Calculated properties

MAX-phase Ti$_{2}$GaC, O on the C site, 1/8 substitution / DFT (r2SCAN) / DOS within ~0.4 eV of E$_{F}$ 0.361 states/eV per atom
Au$_{3}$In (Pm$\bar{3}$m), neutral Au vacancy, 32-atom supercell / hybrid DFT (HSE06) / DOS within ~0.4 eV of E$_{F}$ 0.291 states/eV per atom